First-principles data

- TiO2-II in Pbcn, (110) surface, 3.5 Å film: SevenNet-l3i5+D3(BJ) (machine-learned potential) surface energy 0.89 J/m² [measured: TiO2 (rutile, P42/mnm): mean surface energy 2.2 J/m² (anhydrous surface)]